Compound, Symmetry, System, Functional, Result
HfWN2, P-6m2, "C substituting for N, 1 in 18", DFT (PBEsol), lattice constant a 2.948 Å; lattice constant c 5.650 Å; mean distance from the doped site to its 6 nearest neighbours 2.203 Å; change in volume per atom 0.116 %
Ga4Ti5, P6_3/mcm, "Hf_Ti defect (14-fold site), with 5% hafnium", DFT (PBEsol), lattice constant a 7.799 Å; lattice constant c 5.355 Å; mean distance from the doped site to its 14 nearest neighbours 2.933 Å; change in volume per atom 0.973 %